Simulation summary

MGGAC predicts that a neutral vacancy on the cadmium sublattice (VCd) (site 4 of 4) in Cd$_{6}$SSe$_{5}$ [Cmmm] (supercell size: 24 atoms) has a density of states within about 0.4 eV of the Fermi level of 0.519 states/eV per atom.
HSE12s gives substitutional scandium on the aluminum site (ScAl) in AlCo$_{2}$Si$_{2}$ [P$\bar{3}$m1] (1 in every 9 substituted) a density of states within about 0.4 eV of the Fermi level of 0.242 states/eV per atom.
HISS gives CuIn$_{2}$Pd$_{9}$ [P4/mmm] a density of states within about 0.4 eV of the Fermi level of 0.484 states/eV per atom.
r²SCAN predicts that CCo$_{2}$HfSi [Cmcm] has a density of states within about 0.4 eV of the Fermi level of 0.693 states/eV per atom.
r2SCAN+rVV10 predicts that Nb$_{2}$S$_{6}$V [Cm] has a density of states within about 0.4 eV of the Fermi level of 0.298 states/eV per atom, a spin polarisation near the Fermi level of -57.22 % and a largest spin moment on one atom of 1.389 μB.
optB88-vdW predicts that a neutral Ni-on-Au antisite in ScNi4Au [F-43m] (24-atom cell) has a density of states within about 0.4 eV of the Fermi level of 1.219 states/eV per atom, a spin polarisation near the Fermi level of -5.22 %, a net spin moment of the cell of 0.702 μB and a largest spin moment on one atom of 0.222 μB.
BEEF-vdW gives Ca3Mg7Zn2 [C2/m] a density of states within about 0.4 eV of the Fermi level of 0.599 states/eV per atom.
LDA gives substitutional silver on the rhodium site (AgRh) (next to 10 Ir and 2 Rh) in Ir$_{5}$Rh$_{3}$ [Cmmm] (1 in every 12 substituted) a density of states within about 0.4 eV of the Fermi level of 1.123 states/eV per atom.
HISS gives a neutral copper-on-hafnium antisite (CuHf) in AlCu$_{4}$Hf [F$\bar{4}$3m] (supercell size: 48 atoms) a density of states within about 0.4 eV of the Fermi level of 0.265 states/eV per atom.
HISS predicts that a neutral vacancy on the zirconium sublattice ($\mathrm{v_{Zr}}$) in Ru$_{5}$V$_{4}$Zr [P4/mmm] (supercell size: 40 atoms) has a density of states within about 0.4 eV of the Fermi level of 0.807 states/eV per atom.
HSE gives Al2Mn2YC [P4/mmm, no. 123] a density of states within about 0.4 eV of the Fermi level of 0.327 states/eV per atom, a spin polarisation near the Fermi level of -6.99 % and a largest spin moment on one atom of 1.944 μB.
HSE06+D3(BJ) predicts that a neutral Ta interstitial in HfTa2SnSe8 [P2/m] (36-atom cell) has a density of states within about 0.4 eV of the Fermi level of 0.203 states/eV per atom.